Computed values

the step with initial state cyclo[C(CH(CH$_{3}$)$_{2}$)CH(O)CHC(CH$_{2}$)CHCH]* and final state cyclo[C(C(CH$_{3}$)$_{2}$)CH(O)CHC(CH$_{2}$)CHCH]* + H* on Ru (0001) was studied in optB88-vdW//rev-vdW-DF2 (remark: not checked against measurements), where its energy change of the surface reaction, each species adsorbed on its own equals 0.06 eV.
Within rev-vdW-DF2//r2SCAN+rVV10, the reaction [C4H7O]* + Ru(tmm)(CO)3 → [C4H7O]Ru(tmm)(CO)2* + CO (Ru(tmm)(CO)3 = tricarbonyl(trimethylenemethane)ruthenium) at a full inhibitor layer of butanal (bound by butanal → C4H7O* + H*; 3.8 per nm²) on bare C54-TiSi2(001) (1.57 nm² cell) (remark: not checked against measurements; the slab has a lower form) is found to have a final-state energy with products adsorbed, relative to reactants at infinite separation of 0.21 eV and a reaction energy between isolated reactants and isolated products of 1.12 eV.
the reaction CHCCHCHC* → CCHCHC* + CH* on Rh(111) was studied in r2SCAN+rVV10//rev-vdW-DF2 (remark: not checked against measurements; the slab's lower magnetic state isn't used), where its energy change of the surface reaction, each species adsorbed on its own equals -0.61 eV.
Within r2SCAN+rVV10//rev-vdW-DF2, the bond scission of adsorbed CH$_{2}$OH that gives HCHO* and H* on molybdenum (111) (remark: not checked against measurements) is found to have an energy change of the surface reaction, each species adsorbed on its own of -0.98 eV.
Within RPBE//rev-vdW-DF2, the reaction Ni(CH2CHCH2)* → Ni(CH2CHCH)* + H* on Ni/Si-terminated NiSi(111) (remark: this method puts whole depositions too far uphill) is found to have an energy change of the surface reaction, each species adsorbed on its own of -0.03 eV.
The reaction Cl* + H* → HCl(g) (recombinative desorption) at two neighbouring rebonded atoms at a step's foot (Si-Cl and Si-H) on otherwise clean silicon (001) surface with (2×1) terraces separated by rebonded SB steps (4.73 nm² cell) was studied in rev-vdW-DF2//r2SCAN+rVV10 (remark: not checked against measurements; a structure isn't fully relaxed; other bonds change too; the steps were kept buckled, though a level form with spins is lower in some methods), where its energy change of reaction, final state = separated products equals 2.84 eV.
Within rev-vdW-DF2//r2SCAN+rVV10, the reaction C2H3O2* + NH3 → AcOH + NH2* at a full inhibitor layer of acetic acid (bound by AcOH + OH* → C2H3O2* + H2O; 3.4 per nm²) on amorphous SiO$_{2}$ with 4.1×10¹⁴ OH/cm² (1.45 nm² cell) (remark: r2SCAN+rVV10 missed its lab check on layers' densities and losses; one patch of a glass that a learned potential made; the slab has a lower form) is found to have a final-state energy with products adsorbed, relative to reactants at infinite separation of -0.10 eV, a reaction energy between isolated reactants and isolated products of 0.46 eV and a by-product desorption energy of 0.56 eV.
Within RPBE//rev-vdW-DF2, Ti(NH$_{3}$)Cl$_{3}$(ad) → Ti(HCl)(NH$_{2}$)Cl$_{2}$(ad) on TiN(100) (N/Ti-terminated) (remark: this method puts whole depositions too far uphill) is found to have an energy change of the surface reaction, each species adsorbed on its own of 1.31 eV.
Within rev-vdW-DF2 on r2SCAN+rVV10 geometries, the reaction Si-O + H2 → Si-H + H-O of one molecule with one Si-O bond in HfSiO$_{4}$ (amorphous) (at one 1.62 Å bond picked as typical, with the attacked Si bonded to 4 O, and the leaving O to 2 Si at an angle of 133° to the bond) (remark: the same calculation in r2SCAN+rVV10 missed its lab check on reaction energies; a learned potential made the glass; other bonds change too; the search is unsure in glasses with a metal) is found to have a ΔE$_{r}$ with respect to the isolated gas molecule and the empty glass host (exothermic if < 0) of 1.22 eV.
Within r2SCAN+rVV10//rev-vdW-DF2, the reaction Al(CH3CH(CH2)CH3)3Br* → Al(CH3CH(CH2)CH3)2Br* + CH3CH(CH2)CH3* on Al-terminated γ-TiAl(110) (remark: this method puts whole depositions too far uphill; the slab's lower magnetic state isn't used) is found to have an energy change of the surface reaction, each species adsorbed on its own of -0.37 eV.
Within rev-vdW-DF2//r2SCAN+rVV10, the ligand transfer F* + Hacac → acac* + HF, which hands acac to a top Al atom (originally bonded to 4 F and 2 O) on a-AlOF (1.39 nm² cell) (remark: not checked against measurements; one site of one small amorphous model; other bonds change too; the product has a lower form; the starting site has a lower form) is found to have a ΔE (separated reactants → separated products) of 0.43 eV.
CC(O)O(ads) → CO$_{2}$(ads) + C(ads) on Ir(111) was studied in RPBE//rev-vdW-DF2 (remark: not checked against measurements), where its energy change of the surface reaction, each species adsorbed on its own equals -0.51 eV.
The reaction MoF6 → MoF5* + F* at a full inhibitor layer of butanethiol (bound by BuSH → C4H9* + S* + ½ H2; 2.7 per nm²) on bare W(110) (1.48 nm² cell) was studied in rev-vdW-DF2//r2SCAN+rVV10 (remark: not checked against measurements; the inhibitors move aside, over an unknown barrier), where its final-state energy with products adsorbed, relative to reactants at infinite separation equals -1.98 eV.
The reaction MoF6 → MoF5* + F* (dissociative adsorption) on bare monoclinic HfO$_{2}$($\bar{1}$11) (1.31 nm² cell) was studied in r2SCAN+rVV10 (remark: not checked against measurements; a further reaction gives a lower product), where its E(product) − E(separated reactants) equals -3.43 eV.
the reaction NH3* → NH2* + H* on Al/Rh-terminated RhAl(110) was studied in rev-vdW-DF2 (remark: not checked against measurements), where its energy change of the surface reaction, each species adsorbed on its own equals -0.12 eV.
the reaction CCC* → C2* + C* on Al/Ni-terminated NiAl(110) was studied in RPBE//rev-vdW-DF2 (remark: not checked against measurements), where its energy change of the surface reaction, each species adsorbed on its own equals -0.28 eV.
Within rev-vdW-DF2, the dissociation step *CH$_{3}$C(N)NC(CH$_{2}$)CH$_{2}$ → *CH$_{2}$C(CH$_{2}$)N + *CH$_{3}$CN on the (111) facet of Cu (remark: not checked against measurements) is found to have an energy change of the surface reaction, each species adsorbed on its own of 1.04 eV.
the reaction CNC(CH2)NC* → CH2CNC* + CN* on Co(0001) was studied in optB88-vdW//rev-vdW-DF2 (remark: not checked against measurements), where its energy change of the surface reaction, each species adsorbed on its own equals 0.38 eV.
the elementary step Ta(NH$_{3}$)F$_{4}$* → Ta(NH$_{3}$)F$_{3}$* + F* on the N-terminated (10$\bar{1}$1) surface of ε-phase TaN was studied in optB88-vdW//rev-vdW-DF2 (remark: this method puts whole depositions too far uphill), where its energy change of the surface reaction, each species adsorbed on its own equals -0.48 eV.
Within rev-vdW-DF2, the elementary step SiICH2CHCH2* → SiCH2CHCH2* + I* on the Ni-terminated (100) surface of δ-Ni2Si (axes b < a < c) (remark: not checked against measurements) is found to have an energy change of the surface reaction, each species adsorbed on its own of -0.55 eV.
Within RPBE//rev-vdW-DF2, the reaction NH* + O* → OH* + N* on Ni(111) (remark: not checked against measurements) is found to have an energy change of the surface reaction, each species adsorbed on its own of 0.53 eV.
The reaction Ru(tmm)(CO)3 → Ru(tmm)(CO)2* + CO (Ru(tmm)(CO)3 = tricarbonyl(trimethylenemethane)ruthenium) at a full inhibitor layer of pivalic acid (bound by tBuCOOH + NH2* → C5H9O2* + NH3; 3.4 per nm²), less one molecule per cell, on amorphous Si$_{3}$N$_{4}$ with 4.3×10¹⁴ cm⁻² NH$_{2}$ and 4.3×10¹⁴ cm⁻² NH (1.16 nm² cell) was studied in r2SCAN+rVV10 (remark: not checked against measurements; its edge-sharing tetrahedra may be unusually reactive; one patch of a glass that a learned potential made; the slab has a lower form), where its final-state energy with products adsorbed, relative to reactants at infinite separation equals 1.12 eV and its reaction energy between isolated reactants and isolated products equals 1.13 eV.